Computed values

aminated (001) surface of monoclinic HfO2 with bridging NH2 and OH densities of 3.8 and 3.8 nm⁻², respectively, reaction O-H* + MoF6 → O-MoF5* + HF, 1.06 nm² surface unit cell, gas-phase pressure of 10 Pa | transition-state theory on rev-vdW-DF2//r2SCAN+rVV10 (remark: this method missed its lab check on sticking probabilities; a lower path may exist; includes a surface proton's move; the slab has a lower form) | log10 of the net rate per site in s⁻¹, ignoring competing reactions (150 °C): 1.3 | log10 of the net rate per site in s⁻¹, ignoring competing reactions (250 °C): 0.9 | log10 of the net rate per site in s⁻¹, ignoring competing reactions (350 °C): 0.7 | log10 of the net rate per site in s⁻¹, ignoring competing reactions (450 °C): 0.6